DFT results

KGaGeO4 (I-4), -3% uniaxial strain along [110], other dimensions held
functional: DFT-PBEsol
remark: doubtful
hole effective mass mh* harmonically averaged over directions: 3.879 m0

Hf3NiN (Cmcm)
functional: BEEF-vdW
ΔHf: -1.0 eV/atom

Al₂In₆O (Fm3̄m, cubic)
functional: PET-OMat-S (machine-learned potential)
elastic constant C11: 36.13 GPa
elastic constant C12: 42.78 GPa
elastic constant C44: -15.09 GPa

Na2AlH5 (P4/mmm), +1.2% biaxial strain in the (110) plane
functional: hybrid DFT (HSE06)
electron effective mass: 0.44 m0

C4H4Cl2 (P-1)
functional: PBEsol+D3
electron effective mass: 1.49 m0

CsNbO₄Rb₂ (Ama2, orthorhombic)
functional: DFT (LDA)
electron effective mass: 0.54 m0

AgBi₂F₈ (C2/m, monoclinic), at 5 GPa
functional: DFT (r2SCAN)
longest F bond length in the first coordination shell: 2.785 Å
change in cell volume: -6.545 %

MoS2 (C2/m)
functional: PBEsol+DMFT
largest long-lived d-shell local moment in the paramagnetic state: 0.040 Bohr magnetons
maximum instantaneous local moment of a d shell: 1.720 Bohr magnetons
quasiparticle mass enhancement: 1.046

NbTe₄Ti₂ (C2/m, monoclinic)
functional: DFT (r2SCAN)
net magnetization: 0.4 μB per atom

Fe₂S₂SeTe (Pm, monoclinic), +3% biaxial strain in the (100) plane, other dimensions held
functional: DFT (r2SCAN)
mean distance to the closest neighbouring atom: 2.357 Å
minimum first-shell coordination distance d_min of Se: 2.417 Å
longest Se bond length in the first coordination shell: 2.607 Å

H₂O₄U (Cmce, orthorhombic), +3% biaxial strain in the (100) plane
functional: DFT (r2SCAN)
remark: without LO-TO splitting
top zone-centre optical mode: 3597 1/cm

AsGe₂La₄Ni₄P (Imm2, orthorhombic), +0.8% uniaxial strain along [010]
functional: DFT-PBEsol
DOS within ~0.4 eV of EF: 0.713 states/eV per atom
strain energy Es: 0.253 meV/atom
uniaxial stress σ (positive in tension): 0.817 GPa